{"compound": "LaPtPd2Ga2", "space_group": "Cmmm", "method": "PBEsol+DMFT", "largest long-lived d-shell local moment in the paramagnetic state [μB]": 0.020, "largest instantaneous d-shell moment m_inst [μB]": 0.742, "effective mass enhancement": 1.011}
{"compound": "RhCu3", "space_group": "I4/mmm, No. 139", "system": "strained +2.4% in shear between [100] and [001]", "method": "SevenNet-0 (machine-learned potential)", "E_strained − E_unstrained [meV/atom]": 1.891, "tangential stress [GPa]": 1.970}